Formula & Case & Theory & Remark & Result \\
\hline
a-Al$_2$O$_3$ (7.2 OH/nm²) & reaction [C4H9O3P]H* + MoF6 → [C4H9O3P]MoF5* + HF at a full inhibitor layer of butylphosphonic acid (bound by BuPO3H2 + OH* → PC4H10O3* + H2O; 5.4 per nm²), supercell area 1.11 nm², p$_{gas}$ = 10 Pa & transition-state theory on HSE06-D3(BJ)//r2SCAN+rVV10 & not checked against measurements; one patch of a glass that a learned potential made; the reference layer relaxed to a lower form; the slab has a lower form; with estimated vibrations & log10 of net reaction events per site per second at 250 °C, disregarding competing reactions -14.4; log10 of net reaction events per site per second at 400 °C, disregarding competing reactions -11.3; log10 of net reaction events per site per second at 550 °C, disregarding competing reactions -9.3 \\
hydroxylated monoclinic ZrO2(-111), with 4.5 bridging OH per nm² & reaction O-H* + HfI4 → O-HfI3* + HI, 1.33 nm² cell, gas at 10 Pa & transition-state theory on rev-vdW-DF2//r2SCAN+rVV10 & this method missed its lab check on sticking probabilities; a lower path may exist; includes a rearrangement of the surface; other bonds change too & log10 of net reaction events per site per second at 150 °C, disregarding competing reactions 0.1; log10 of net reaction events per site per second at 250 °C, disregarding competing reactions 2.8; log10 of net reaction events per site per second at 350 °C, disregarding competing reactions 3.8; log10 of net reaction events per site per second at 450 °C, disregarding competing reactions 3.9 \\
W(110) (clean surface) & reaction Ru(EtCp)2 → Ru(EtCp)* + EtCp* (Ru(EtCp)2 = bis(ethylcyclopentadienyl)ruthenium) at a full inhibitor layer of bis(dimethylamino)dimethylsilane (bound by SiMe2(NMe2)2 → SiC4H12N* + C2H6N*; 1.3 per nm²), supercell area 1.48 nm², p$_{gas}$ = 10 Pa & transition-state theory on r2SCAN+rVV10 & not checked against measurements; from a constrained structure, not a true saddle; the inhibitors move aside, over an unknown barrier; with estimated vibrations & log10 of net reaction events per site per second at 150 °C, disregarding competing reactions -21.5; log10 of net reaction events per site per second at 250 °C, disregarding competing reactions -17.7; log10 of net reaction events per site per second at 350 °C, disregarding competing reactions -15.4 \\
a-SiO$_2$ (4.1 OH/nm²) & reaction [C4H9O3P]H* + MoCl5 → [C4H9O3P]MoCl4* + HCl at a full inhibitor layer of butylphosphonic acid (bound by BuPO3H2 + OH* → PC4H10O3* + H2O; 3.4 per nm²), supercell area 1.45 nm², p$_{gas}$ = 10 Pa & transition-state theory on rev-vdW-DF2//r2SCAN+rVV10 & not checked against measurements; a chelated product may be lower; an unconfirmed saddle; one patch of a glass that a learned potential made; the slab has a lower form; with estimated vibrations & log10 of net reaction events per site per second at 250 °C, disregarding competing reactions -1.5; log10 of net reaction events per site per second at 400 °C, disregarding competing reactions -1.3; log10 of net reaction events per site per second at 550 °C, disregarding competing reactions -1.1 \\
Cu(111) (clean surface) & reaction [C5H7O2]* + Hf(NMe2)4 → NMe2* + [C5H7O2]Hf(NMe2)3* (Hf(NMe2)4 = tetrakis(dimethylamido)hafnium) at a full inhibitor layer of acetylacetone (enol) (bound by Hacac → C5H7O2* + ½ H2; 2.7 per nm²), less one molecule per cell,, supercell area 1.48 nm², p$_{gas}$ = 10 Pa & transition-state theory on optB88-vdW//r2SCAN+rVV10 & not checked against measurements; a product has no bond to the surface, and might desorb; from a constrained structure, not a true saddle; the product can fall back, so it assumes a further step that takes 1 s; with estimated vibrations & log10 of net reaction events per site per second at 150 °C, disregarding competing reactions 4.0; log10 of net reaction events per site per second at 250 °C, disregarding competing reactions 0.1; log10 of net reaction events per site per second at 350 °C, disregarding competing reactions -2.8 \\
bare TiN(100) & reaction Mo(NtBu)2(NMe2)2 → Mo(NtBu)2(NMe2)* + NMe2* (Mo(NtBu)2(NMe2)2 = bis(tert-butylimido)bis(dimethylamido)molybdenum) at a full inhibitor layer of aniline (bound by aniline → C6H6N* + ½ H2; 4.5 per nm²), 1.78 nm² cell, gas at 10 Pa & transition-state theory on optB88-vdW//r2SCAN+rVV10 & not checked against measurements; from a constrained structure, not a true saddle; its electronic state is in doubt; the final products' energy is unknown; with estimated vibrations & log10 of net reaction events per site per second at 150 °C, disregarding competing reactions -61.9; log10 of net reaction events per site per second at 250 °C, disregarding competing reactions -51.5; log10 of net reaction events per site per second at 350 °C, disregarding competing reactions -44.4 \\
amorphous Si$_3$N$_4$ with surface densities of 4.3 NH$_2$ and 4.3 NH per nm² & reaction [C5H7O2]* + MoCl5 → Cl* + [C5H7O2]MoCl4 at a full inhibitor layer of acetylacetone (enol) (bound by Hacac + NH2* → C5H7O2* + NH3; 3.4 per nm²), less one molecule per cell,, supercell area 1.16 nm², p$_{gas}$ = 10 Pa & transition-state theory on rev-vdW-DF2//r2SCAN+rVV10 & not checked against measurements; its edge-sharing tetrahedra may be unusually reactive; one patch of a glass that a learned potential made; the slab has a lower form; with estimated vibrations & log10 of net reaction events per site per second at 250 °C, disregarding competing reactions -19.9; log10 of net reaction events per site per second at 400 °C, disregarding competing reactions -16.0; log10 of net reaction events per site per second at 550 °C, disregarding competing reactions -13.4 \\
Ru(0001) (clean surface) & reaction HfCl4 → HfCl3* + Cl* at a full inhibitor layer of pentanenitrile (bound by BuCN → C5H8N* + ½ H2; 2.5 per nm²), less one molecule per cell,, supercell area 1.57 nm², p$_{gas}$ = 10 Pa & transition-state theory on optB88-vdW//r2SCAN+rVV10 & not checked against measurements; other bonds change too; the product can fall back, so it assumes a further step that takes 1 s; with estimated vibrations & log10 of net reaction events per site per second at 150 °C, disregarding competing reactions -3.2; log10 of net reaction events per site per second at 250 °C, disregarding competing reactions -2.5; log10 of net reaction events per site per second at 350 °C, disregarding competing reactions -2.0 \\
a-HfO$_2$ (6.7 OH/nm²) & reaction MoCl5 → MoCl4* + Cl* at a full inhibitor layer of aniline (bound by aniline + OH* → C6H6N* + H2O; 4.2 per nm²), supercell area 1.19 nm², p$_{gas}$ = 10 Pa & transition-state theory on r2SCAN+rVV10 & not checked against measurements; a surface atom is drawn up, over an unknown barrier; an unconfirmed saddle; one patch of a glass that a learned potential made; the adsorbed precursor is ionized, so this holds only at about one per cell; the product can fall back, so it assumes a further step that takes 1 s; with estimated vibrations & log10 of net reaction events per site per second at 250 °C, disregarding competing reactions -13.3; log10 of net reaction events per site per second at 400 °C, disregarding competing reactions -13.4; log10 of net reaction events per site per second at 550 °C, disregarding competing reactions -13.5 \\
Cu$_2$O(100) with 5.6 bridging OH/nm² (model of native copper oxide) & reaction HfCp2Cl2 → Hf(C5H5)2Cl* + Cl* (HfCp2Cl2 = dichlorobis(cyclopentadienyl)hafnium), supercell area 1.43 nm², p$_{gas}$ = 10 Pa & transition-state theory on r2SCAN+rVV10 & this method missed its lab check on sticking probabilities; the product can fall back, so it assumes a further step that takes 1 s; with estimated vibrations & log10 of net reaction events per site per second at 150 °C, disregarding competing reactions -0.7; log10 of net reaction events per site per second at 250 °C, disregarding competing reactions -3.3; log10 of net reaction events per site per second at 350 °C, disregarding competing reactions -5.1; log10 of net reaction events per site per second at 450 °C, disregarding competing reactions -6.5 \\
a-Si$_2$N$_2$O surface with 1.7 NH$_2$ nm⁻², 3.4 OH nm⁻² and 3.4 NH nm⁻² & reaction O-H* + MoOCl4 → O-MoOCl3* + HCl, supercell area 1.18 nm², p$_{gas}$ = 10 Pa & transition-state theory on rev-vdW-DF2//r2SCAN+rVV10 & this method missed its lab check on sticking probabilities; its edge-sharing tetrahedra may be unusually reactive; one patch of a glass that a learned potential made; the adsorbed by-product has given its proton to another atom; the slab has a lower form & log10 of net reaction events per site per second at 150 °C, disregarding competing reactions 4.2; log10 of net reaction events per site per second at 250 °C, disregarding competing reactions 3.9; log10 of net reaction events per site per second at 350 °C, disregarding competing reactions 3.2; log10 of net reaction events per site per second at 450 °C, disregarding competing reactions 2.6 \\
AlN(0001), with NH2 on three in four of the top Al atoms and NH3 on the rest & reaction N-H* + HfCp(OMe)3 → N-Hf(C5H5)(OMe)2* + MeOH (HfCp(OMe)3 = (cyclopentadienyl)trimethoxohafnium), 1.00 nm² cell, gas at 10 Pa & transition-state theory on ωB97M-V//r2SCAN+rVV10 & r2SCAN+rVV10 missed its lab check on sticking probabilities; a lower path may exist; the polar slab has an unscreened field & log10 of net reaction events per site per second at 150 °C, disregarding competing reactions -10.5; log10 of net reaction events per site per second at 250 °C, disregarding competing reactions -9.6; log10 of net reaction events per site per second at 350 °C, disregarding competing reactions -8.9; log10 of net reaction events per site per second at 450 °C, disregarding competing reactions -8.4 \\
Mo(110) (clean surface) & reaction MoO2Cl2 → MoO2Cl* + Cl* at a full inhibitor layer of trimethoxy(phenyl)silane (bound by SiPh(OMe)3 → SiC9H13O3* + ½ H2; 1.3 per nm²), supercell area 1.54 nm², p$_{gas}$ = 10 Pa & transition-state theory on optB88-vdW//r2SCAN+rVV10 & not checked against measurements; an unconfirmed saddle; the product can fall back, so it assumes a further step that takes 1 s; with estimated vibrations & log10 of net reaction events per site per second at 250 °C, disregarding competing reactions 3.7; log10 of net reaction events per site per second at 400 °C, disregarding competing reactions 3.0; log10 of net reaction events per site per second at 550 °C, disregarding competing reactions 2.5 \\
Pt(111) (clean surface) & reaction Hf(OtBu)4 → C16H35HfO4* + H* (by C-H scission; Hf(OtBu)4 = tetrakis(tert-butoxo)hafnium), supercell area 1.67 nm², p$_{gas}$ = 10 Pa & transition-state theory on r2SCAN+rVV10 & this method missed its lab check on sticking probabilities; assumes that the H is carried off; its electronic state is in doubt & log10 of net reaction events per site per second at 150 °C, disregarding competing reactions 4.1; log10 of net reaction events per site per second at 250 °C, disregarding competing reactions 4.0; log10 of net reaction events per site per second at 350 °C, disregarding competing reactions 4.0; log10 of net reaction events per site per second at 450 °C, disregarding competing reactions 4.0 \\
bare Co(0001) & reaction [C4H7O]* + HfCl4 → Cl* + [C4H7O]HfCl3* at a full inhibitor layer of butanal (bound by butanal → C4H7O* + ½ H2; 6.1 per nm²), 1.47 nm² cell, gas at 10 Pa & transition-state theory on r2SCAN+rVV10 & not checked against measurements; a higher saddle may lie on the way; from a constrained structure, not a true saddle; the product can fall back, so it assumes a further step that takes 1 s; the top may be a constrained point on the way into the layer; with estimated vibrations & log10 of net reaction events per site per second at 150 °C, disregarding competing reactions -37.2; log10 of net reaction events per site per second at 250 °C, disregarding competing reactions -32.7; log10 of net reaction events per site per second at 350 °C, disregarding competing reactions -29.6 \\